First-principles data

compound, case, functional, remark, vibrational frequency of Cl in the fixed host (lowest of three modes) [cm⁻¹], vibrational frequency of Cl in the fixed host (middle of three modes) [cm⁻¹], vibrational frequency of Cl in the fixed host (highest of three modes) [cm⁻¹]
one chlorine atom introduced into the amorphous TiSi structure, "one cell, lowest-energy site, Ti neighbor distances 2.46, 2.47, 2.51, 2.55, 2.70, 2.83 Å", r2SCAN, "a most stable site has a host atom moved to another place, and a lower one may have been missed; a learned potential made the glass", 178, 244, 282